First-principles data

CeRu2Si2 (space group I4/mmm), (001) surface, ending in half a plane of Ce over Si by r2SCAN → μ_loc (topmost Ce atoms) 1.03 μB
zircon (ZrSiO₄), (Al_{Si} + Al_{Si}) complex by HSE06 → net spin moment at charge 0 0 μB, net spin moment at charge -2 0 μB